First-principles data

## InGaAsSb [P3m1], on the lattice of InGaPSb
DFT (LDA) results
density of states within about 0.2 eV of the Fermi energy: 0.125 states/eV per atom

## Co$_{3}$GaAl$_{2}$In [C2/m]
DFT (PBEsol) results
density of states within about 0.2 eV of the Fermi energy: 0.539 states/eV per atom
DOS spin polarization near E$_{F}$: 3.20 %
largest local magnetic moment (spin contribution): 0.298 μ_B